Crystal & Case & Method & C-H distance at the transition state (a bond that the reaction breaks) [Å] & Lower bound on the transition state's imaginary frequency [cm-1] & Zero-point correction to the transition-state energy (relative to the separated reactants) [eV] \\
\hline
Cu (111), bare & reaction hexyne → C6H9* + H* (by C-H scission; hexyne = 3-hexyne), simulation cell cross-section 0.88 nm² & r2SCAN+rVV10 & 1.68 & 1075 & -0.21 \\
W(110)-(2×1)-O (0.5 ML, threefold hollow sites) & reaction SiMe3(NMe2) → C5H14NSi* + H* (by C-H scission, on the surface's metal atoms; SiMe3(NMe2) = (dimethylamino)trimethylsilane), simulation cell cross-section 1.13 nm² & r2SCAN+rVV10 & 2.06 & 315 & -0.12 \\